Computed values

thermal ALD of CoAl on Al/Co-terminated CoAl(110) using Co(CH2CHCH2)(CO)3, AlCl3 and H2 in sequence, doses: 10 Pa for 2 s then 100 Pa for 10 s then 100 Pa for 10 s, with 5 s purges by a mean-field microkinetic model on r2SCAN+rVV10//rev-vdW-DF2 (worse than guessing on published processes) (remark: this model missed its lab check; growth from the precursor alone may be false; the model has no sink for the precursor's carbon, so any that stays limits growth; the slab's lower magnetic state isn't used; unlimited, CVD-like growth from an endless supply of gas, off the film's composition, with solid C favoured) → net Al growth per cycle at 300 °C 0.00 atoms/nm², net Al growth per cycle at 400 °C 0.020 atoms/nm²
pristine Ru(0001) slab, band of the in-plane vibration of H bonded to three Ru (mixed with the up-and-down vibration of H bonded to three Ru; the higher in wavenumber of 2 such; one mode per cell) at the reacting site before the step SiH3* → SiH2* + H* (earlier: SiH4 dissociates at its bond to H), computational cell 1.0 nm² in area by rev-vdW-DF2 (remark: such values missed their lab check in r2SCAN+rVV10; other bonds also changed, which the equation doesn't show) → harmonic frequency 745 cm⁻¹
Al4Sb3As (P-43m), interstitial W, an ordered alloy, in the growth that favours it most, with chemical potentials relative to the elements of 0 eV for W by r2SCAN+rVV10 with HSE06 band edges (remark: a lower state may be missing; an unsure finite-size correction; not checked against measurements) → ΔE_f(q = +3) with the Fermi energy at the VBM 2.73 eV
zero-bias MIM junction of FE HfO2(001) (Pca2_1) with Mo(110) on both sides, 8 cation planes thick, bcc Mo strained to fit the film, abrupt single-domain model, polarization counted from cubic fluorite, with 1 O removed for each outermost cation at its top interface, polarized away from the top interface by RPBE on r2SCAN+rVV10 geometries (remark: not checked against measurements) → out-of-plane internal field E_int in the film (positive if parallel to the polarization) 4.0 MV/cm